First-principles data

Formula; Case; Method; Remark; Result
ZrO₂ in the antipolar Pbca structure, dual-substituted on the cation sublattice with 6.25% In and 6.25% Ta; fully relaxed, single Zr₂₈In₂Ta₂O₆₄ SQS; r2SCAN meta-GGA; not checked against measurements; theoretical band gap (counting any defect levels) 4.14 eV
rutile cell of 8 TiO₂ formula units with substitution of 1 Y for Ti and 1 F for O; lowest-energy configuration in the search, zero-stress geometry, symmetry Cm; r²SCAN+rVV10; not checked against measurements; theoretical band gap 2.54 eV
wz-GaN with Sc on 25% of all cation sites, ordered into alternate cation layers along c; stress-free Ga₃₆Sc₁₂N₄₈ supercell, lowest-barrier unconstrained polarization reversal pathway found in 48 f.u.; HSE06 on r²SCAN+rVV10 geometries; -; theoretical band gap (at the transition state) 3.11 eV
polar orthorhombic (Pca21) Hf₀.₅Zr₀.₅O₂ with Sc on 6.25% of the cation sites and compensating vacancies on 1.56% of the O sites; (001) film, +1% biaxial strain, one Hf₁₅Zr₁₅Sc₂O₆₃ SQS; DFT (PBEsol); not checked against measurements; theoretical band gap (counting any defect levels) 3.48 eV
Al₀.₇₅Sc₀.₂₅N (wurtzite), Y content 4.17% of cation sites; zero stress, single Al₃₄Sc₁₂Y₂N₄₈ SQS, homogeneous polarization switching via the nonpolar h-BN-like phase; HSE06 on r²SCAN+rVV10 geometries; -; theoretical band gap (at the transition state) 3.00 eV
perovskite SrTiO₃:Sc,F (1 Sc_Ti + 1 F_O per 8 f.u.); lowest-energy configuration in the search, zero-stress geometry, symmetry Cm; DD-PBE0 on r²SCAN+rVV10 geometries; not checked against measurements; theoretical band gap 3.52 eV
polar orthorhombic (Pca21) Hf0.5Zr0.5O2 with Ge on 6.25% of the cation sites; clamped to the polar phase's (001) plane at +1% biaxial strain, in its own lowest orientation, one quasi-random Hf15Zr15Ge2O64 cell; HSE06 on r²SCAN+rVV10 geometries; not checked against measurements; theoretical band gap (counting any defect levels) 5.59 eV
O-deficient, Ca-doped monoclinic HfO₂ (P21/c), 6.25% of cation sites holding Ca and 3.12% of O sites empty for charge neutrality; lattice-matched to the polar phase's (001) plane under 0% biaxial strain, own minimum-energy orientation, cation disorder from a single Hf₃₀Ca₂O₆₂ SQS; HSE06 on r²SCAN+rVV10 geometries; not checked against measurements; theoretical band gap (counting any defect levels) 5.12 eV